Q: What does r²SCAN+SOC give for Zn3In3As2PTe3 (Cm)?
A: The hole mass (harmonic mean over directions) is 0.162 m_e and the energy of mixing from ZnInAsTe and ZnInPTe in the R3m structure is 0.018 meV/atom.

Task: estimate the PET-OMat-S (machine-learned potential) result for Mg₃La₃AlGa₂Si₃ (C2).
Answer: shear modulus (Hill average) 20.72 GPa, Young's modulus (Hill average) 55.37 GPa, Poisson's ratio (Hill average) 0.337, longitudinal speed of sound in a polycrystal 4.424 km/s, transverse speed of sound in a polycrystal 2.196 km/s and elastic Debye temperature 254.9 K